Simulation summary

HSE06 hybrid DFT predicts that Cl on C's site next to vanadium (V, which isn't a vacancy) on Si's site in 4H-SiC (P63mc) (4H polytype, charge 0, spin 1, on the quasi-cubic site of C and the quasi-cubic site of Si, about Cs symmetry, nucleus: Si with 4 C at 1.84 to 1.90 Å, 3.16 Å from the atom with the most spin, mean of 4 alike) (remark: the isotropic part lacks core polarization) has an isotropic part of the ²⁹Si hyperfine tensor of -5.67 MHz and a ²⁹Si anisotropic HFCC A_aniso (A∥ = A_iso + 2A_aniso) of -0.55 MHz.